Compound  Space group  System  Method  Result
Co5Ni2Pt  No. 139  -  DFT-PBEsol  DOS within ~0.4 eV of EF 1.101 states/eV per atom; spin polarization near the Fermi level -60.98 %; shear modulus (VRH average) 124.8 GPa; Hill-averaged Young's modulus 318.9 GPa; highest Gamma-point phonon wavenumber of the calculated cell 299.9 cm-1; maximum local spin moment 1.815 μB
ordered Zr0.75Ti0.25Se0.5Te1.5  No. 10  (001) biaxial strain, ε = -1%  HSE06+D3(BJ)  DOS within ~0.4 eV of EF 0.229 states/eV per atom; strain energy 1.610 meV/atom; average in-plane stress (tensile positive) -1.051 GPa
Cu2PdTi  No. 123  -  r2SCAN+rVV10  DOS within ~0.4 eV of EF 0.944 states/eV per atom; spin polarization near the Fermi level 34.10 %; maximum local spin moment 0.954 μB
Al9Nb2Ti  No. 164  -  DFT (LDA)  DOS within ~0.4 eV of EF 0.545 states/eV per atom; ΔE_mix vs. Pm-3m TiAl3 and Pm-3m NbAl3 -1.851 meV/atom
InIrO4  No. 109  -  DFT-PBEsol  DOS within ~0.4 eV of EF 0.545 states/eV per atom; shear modulus (VRH average) 58.38 GPa; Hill-averaged Young's modulus 160.2 GPa; C11 390.5 GPa; C12 44.26 GPa; C13 160.7 GPa
Ti4MoS5Se5  P3m1  -  DFT (LDA)  DOS within ~0.4 eV of EF 0.407 states/eV per atom
Au2CuGa3Sn3Zr3  No. 2  -  WC  DOS within ~0.4 eV of EF 0.420 states/eV per atom
B6Ni5Pt  No. 8  -  r2SCAN+rVV10  DOS within ~0.4 eV of EF 0.271 states/eV per atom
Cr3IrN  No. 221  -  DFT-HSE06  DOS within ~0.4 eV of EF 0.843 states/eV per atom
SnGeC  F222  -  DFT-r2SCAN  DOS within ~0.4 eV of EF 0.332 states/eV per atom; highest Gamma-point phonon wavenumber of the calculated cell 656.7 cm-1
Mo2Te8TiW  No. 25  external pressure of 1 GPa  r2SCAN+rVV10  DOS within ~0.4 eV of EF 0.411 states/eV per atom
Mo2NbNi3Ti6  No. 65  -  DFT-r2SCAN  DOS within ~0.4 eV of EF 0.968 states/eV per atom; highest Gamma-point phonon wavenumber of the calculated cell 289.9 cm-1; ΔE_mix vs. P4/mmm Ti2NbNi and P4/mmm Ti2MoNi 11.27 meV/atom